Calculated properties

| formula | space group | case | functional | remark | result |
|---|---|---|---|---|---|
| rhombohedral HfSnO4 | R-3m | - | LDA+U | - | CBM effective mass 0.36 m_e |
| Cr3CoS4Br4 | - | 2D form, uniaxial ε = +1.2% along the shortest lattice translation | GGA-PBE | - | computed energy band gap 0.00 eV |
| cubic GdNiSb | F-43m | - | GGA-PBEsol | - | cell volume per atom 20.9 Å³ per atom |
| rhombohedral ordered Sn0.25Si0.75 | R3m | -3% [0001] uniaxial strain | GGA-PBEsol | without LO-TO splitting | ω_max(Γ) 484 cm⁻¹ |
| CaTaFe4 | F-43m | - | MACE-MPA-0 (machine-learned potential) | - | enthalpy of formation 0.14 eV atom⁻¹ |
| Ag3Al5 | P4/mmm | +2% biaxial strain in the (001) plane | r2SCAN meta-GGA | - | (001) out-of-plane strain -1.472 % |
| monoclinic CuInCl4 | P2/m | - | PBE+D3(BJ) | doubtful | direction-averaged hole mass m_h (harmonic mean) 4.107 m_e |
| orthorhombic ordered W0.5Mo0.5 | Cmmm | (010)-plane biaxial strain: -1.5% | EAM (force field) | - | elastic strain energy 11.97 meV atom⁻¹; average in-plane stress (tensile positive) -8.249 GPa |
| tetragonal VMoS5 | I4mm | - | GGA-PBE | - | cell volume per atom 30.5 Å³ per atom |
| rhombohedral ZrTaCN | R3m | - | LAK | - | cell volume per atom 11.9 Å³ per atom |
| tetragonal Ca4AsI5 | I4/mmm | - | DFT-LDA | - | cell volume per atom 36.9 Å³ per atom |
| monoclinic Sc4AlInN6 | C2 | - | r2SCAN meta-GGA | - | computed minimum direct energy gap 2.092 eV |